According to r2SCAN, an atom of sulfur in place of silicon at the coincidence boundary between Si-terminated (111) CoSi₂ and Ta-terminated (0001) TaN of the WC structure type (A = 0.86 nm² per solute, coincidence lattice of 7:12 surface meshes, azimuthal rotation 10.9°, TaN strained by -2.2% and -2.2%) (remark: not checked against measurements; an idealized interface, with no sites tried inside the TaN) has a segregation energy from a substitutional site in bulk CoSi2 (negative if bound) (most stable site) of -1.04 eV. According to r2SCAN+rVV10//rev-vdW-DF2, CO(ads) on Ir(111) (1.03 nm² surface supercell) (remark: at best metastable in rev-vdW-DF2; a forced packing, past saturation) has a mean adsorption energy per adsorbate (negative if bound) (18.4 per nm²) of -0.78 eV.